DFT results

Q: What does r2SCAN+rVV10 give for the reaction C2H5* + H* → C2H6(g) (recombinative desorption) at two bonded surface atoms (Ga-C2H5 and As-H) on otherwise clean GaAs(111)A-2×2 (1.66 nm² cell)?
A: The transition-state interatomic distance of the C–H bond made in the reaction is 1.65 Å, the TS bond length of the Ga–C bond that is cleaved is 2.16 Å, the TS bond length of the As–H bond that is cleaved is 1.77 Å and the minimum possible magnitude of the imaginary frequency at the saddle point is 967 cm⁻¹.

Task: estimate the r2SCAN+rVV10 result for the reaction CH3(g) + H* → CH4(g) (abstraction by a radical) at a surface N adatom on H-terminated InN(0001)-(2×2) with N adatoms (A = 1.30 nm² per surface cell).
Answer: transition-state interatomic distance of the C–H bond made in the reaction 1.30 Å, TS bond length of the N–H bond that is cleaved 1.27 Å and minimum possible magnitude of the imaginary frequency at the saddle point 1373 cm⁻¹